| Formula | System | Method | Remark | Result |
|---|---|---|---|---|
| HCOOH* → COOH* + H* on Mo(110) precovered with 1.7 (CH3)3CN/nm² | cell cross-section 1.75 nm^2 | optB88-vdW//rev-vdW-DF2 | the same calculation in rev-vdW-DF2 missed its lab check on clean surfaces' barriers | activation barrier from the adsorbed reactant 0.43 eV; reverse activation barrier from the separately adsorbed products 0.89 eV |
| CH2C(O)CHC(CH)O(a) → CH2C(O)CHC(C)O(a) + H(a) on the Rh(100) facet | - | RPBE//rev-vdW-DF2 | - | activation barrier from the adsorbed reactant 0.48 eV |
| reaction CoCp(CO)2* → Co(cyclo[CCHCHCHCH])(CO)2* + H* on Si-terminated CoSi2(111) precovered with 5.4 CH3 per nm² | cell cross-section 1.49 nm^2 | optB88-vdW//rev-vdW-DF2 | the same calculation in rev-vdW-DF2 missed its lab check on clean surfaces' barriers; the surface itself rearranges | activation barrier from the adsorbed reactant 0.93 eV; energy of the transition state relative to the gas-phase reactant -0.40 eV |
| the reaction WOF4* → WOF3* + F* on Si-terminated tetragonal WSi2(112) precovered with 7.2 H per nm² | 1.24 nm² cell | rev-vdW-DF2 | this method missed its lab check on clean surfaces' barriers; the barrier may be too high, as the path starts above the reactants' lowest state; the layer rearranges into a higher form than its reference, and a lower one may exist | activation barrier from the adsorbed reactant 0.65 eV |
| N2O* → N2* + O* on Ru(0001) precovered with 2.9 PF3/nm² | cell cross-section 1.02 nm^2 | optB88-vdW//rev-vdW-DF2 | the same calculation in rev-vdW-DF2 missed its lab check on clean surfaces' barriers | activation barrier from the adsorbed reactant 0.11 eV; reverse activation barrier from the separately adsorbed products 3.10 eV; energy of the transition state relative to the gas-phase reactant -1.06 eV; energy of the transition state less that on the clean surface, both relative to the gas 0.11 eV |
| reaction C2* → 2 C* on Al/Cu-terminated θ-CuAl2(101) | - | optB88-vdW//rev-vdW-DF2 | the same calculation in rev-vdW-DF2 missed its lab check; the surface itself rearranges | activation barrier from the adsorbed reactant 1.45 eV |
| decomposition of CoCl2* to CoCl* + Cl* on the Co/Si termination of CoSi(100) in the presence of preadsorbed cobalt (20.5 atoms/nm²) | cell cross-section 1.17 nm^2 | optB88-vdW//rev-vdW-DF2 | the same calculation in rev-vdW-DF2 missed its lab check on clean surfaces' barriers; it may split as it lands | activation barrier from the adsorbed reactant 0.06 eV |
| reaction Ir(MeCp)(cod)* → Ir(MeCp)* + cod* on Ir(111) precovered with 7.4 O per nm² | 1.61 nm² cell, cod: 1,5-cyclooctadiene | r²SCAN+rVV10//rev-vdW-DF2 | the same calculation in rev-vdW-DF2 missed its lab check on clean surfaces' barriers; includes a transfer of charge that depends on the cell, and is probably overstated; DFT didn't follow the whole path | activation barrier from the adsorbed reactant 1.89 eV |
| the reaction AlH2(CH3)* → AlH(CH3)* + H* on Al/Ru-terminated RuAl(110) | - | r²SCAN+rVV10//rev-vdW-DF2 | the same calculation in rev-vdW-DF2 missed its lab check; a bond is so stretched that an adsorbate may be little more than its pieces; the slab's lower magnetic state isn't used | activation barrier from the adsorbed reactant 0.03 eV |
| CHCCHC* dissociation to CCHCC* + H* over Si-terminated HfSi(210) (lattice constants b < c < a) | - | optB88-vdW//rev-vdW-DF2 | the same calculation in rev-vdW-DF2 missed its lab check | activation barrier from the adsorbed reactant 1.18 eV |
| reaction TaH3Cp2* → TaH3(Cp)* + (Cp)* on N-terminated ε-TaN(10-11) | - | RPBE//rev-vdW-DF2 | an adsorbate's ring lies on the surface, and has nearly left its metal; it probably has a faster way to split | activation barrier from the adsorbed reactant 0.49 eV |
| CNH2* → NH2* + C* on Al-terminated NiAl(100) | - | RPBE//rev-vdW-DF2 | - | activation barrier from the adsorbed reactant 0.41 eV |
| SiH3N(CH3)2* → SiH2N(CH3)2* + H* over RuSi(110) in the CsCl structure type, Ru/Si-terminated, carrying 2.1 TMM/nm² | 0.97 nm² cell, tmm: trimethylenemethane | optB88-vdW//rev-vdW-DF2 | the same calculation in rev-vdW-DF2 missed its lab check on clean surfaces' barriers; an adsorbed state may be short-lived; it may split as it lands | activation barrier from the adsorbed reactant 0.32 eV |
| reaction Ni(EtCp)2* → Ni(cyclo[C(CHCH3)CHCHCHCH])(EtCp)* + H* on Ni/Si-terminated NiSi(111) precovered with 1.3 (EtCp) per nm² | cell cross-section 1.54 nm^2 | rev-vdW-DF2 | this method missed its lab check on clean surfaces' barriers | activation barrier from the adsorbed reactant 0.86 eV; reverse activation barrier from the separately adsorbed products 1.84 eV |
| the reaction CHNH* → CH* + NH* on Al/Cu-terminated η2-CuAl(001) (axes b < c < a) | - | RPBE//rev-vdW-DF2 | - | activation barrier from the adsorbed reactant 1.73 eV |
| Br transfer from adsorbed MoOBr to the Mo/Si-terminated tetragonal MoSi2(110) surface to give MoO* and Br* | - | optB88-vdW//rev-vdW-DF2 | the same calculation in rev-vdW-DF2 missed its lab check | activation barrier from the adsorbed reactant 1.77 eV |
| dissociation of adsorbed Al(CH3)3 into adsorbed Al(CH3)2 and CH3 on the Al-terminated Ni2Al3(10-11) surface | - | optB88-vdW//rev-vdW-DF2 | the same calculation in rev-vdW-DF2 missed its lab check; the saddle has no imaginary mode on a rigid slab; the top lies below the separated reactants or products | activation barrier from the adsorbed reactant -0.01 eV; energy of the transition state relative to the gas-phase reactant -1.19 eV |
| reaction H2O* → OH* + H* on Si-terminated PtSi(011) (axes b < a < c) precovered with 7.6 O per nm² | cell cross-section 1.58 nm^2 | optB88-vdW//rev-vdW-DF2 | the same calculation in rev-vdW-DF2 missed its lab check on clean surfaces' barriers; the surface itself rearranges; the layer rearranges into a lower form than its reference; the layer has a lower arrangement that the search missed; counts from the reactant's rearranged layer; may include a further rebuilding of the surface | activation barrier from the adsorbed reactant 0.65 eV |
| decomposition of adsorbed Al(CH3)2F to adsorbed Al(CH3)F and adsorbed CH3 on the Pt(111) surface | - | rev-vdW-DF2 | this method missed its lab check; a bond is so stretched that an adsorbate may be little more than its pieces; further bonds break past the saddle | activation barrier from the adsorbed reactant 0.07 eV |